formula & symmetry & case & theory & remark & result & measured \\
\hline
LuHg2 & P6/mmm, No. 191 & - & DFT-r2SCAN & - & calculated energy band gap 0.00 eV & - \\
TcMn6Ir6 & I4/mmm, No. 139 & - & DFT-r2SCAN & - & maximum local moment m_max 3.61 μ_B; magnetisation μ0M 0.00 T; absolute value of the spin polarization at EF 0.0 %; lowest energy among non-FM spin configurations, referenced to FM -364.9 meV per magnetic atom & - \\
BaLaCuO4 & I4mm, No. 107 & treated as non-magnetic & DFT-r2SCAN & - & cell volume per atom 14.0 A^3/atom & - \\
A-site-ordered perovskite Cu3Mn4ThO12 & - & - & DFT-r2SCAN & - & net magnetization 0.55 μ_B/atom & saturation moment per atom 0.645 μB (distorted perovskite, NaMn7O12 type, 4.2 K, magnetisation isotherms) \\
TlZrS2 & P63/mmc, No. 194 & treated as non-magnetic & DFT-r2SCAN & - & ΔHf -1.35 eV per atom & - \\
ThCo3 & R-3m & - & DFT-r2SCAN & the magnetic order is undecided & maximum local moment m_max 1.50 μ_B; absolute value of the spin polarization at EF 44 % & - \\
BaHfS3 (barium hafnium sulfide) & P63/mmc, No. 194 & - & r2SCAN+rVV10 & - & cell volume per atom 24.9 A^3/atom & - \\
Te2Br & P-1 & - & rev-vdW-DF2 & - & net magnetization 0.00 μ_B/atom & - \\
Mg5CoO6 & C2/m, No. 12 & - & PBE+U & - & cell volume per atom 9.7 A^3/atom & - \\
Cs2NiPdCl6 & P-6m2, No. 187 & - & r2SCAN+U & - & calculated energy band gap 1.06 eV & - \\
Th2AsON & P3m1, No. 156 & - & DFT-r2SCAN & - & calculated energy band gap 1.18 eV & - \\
Th3Ir2AuAl3 & P-62m, No. 189 & treated as non-magnetic & DFT-r2SCAN & - & G 53 GPa; modulus of elasticity in tension 140 GPa & - \\